DFT results

According to r2SCAN+rVV10, an antiparallel bilayer of GaSe-type AlSe on SnS2 with its upper layer shifted 1/6 of the cell's long diagonal from AbC CbbC stacking (letters from the bottom, anions uppercase, strained to a common lattice, AbC AccA reached at 1/3) (remark: not checked against measurements) has an energy relative to AbC AccA stacking of 43.06 meV per unit cell, a vertical distance between the nearest atomic planes of adjacent layers of 3.580 Å and a potential step (top vacuum minus bottom vacuum) of 43.4 mV.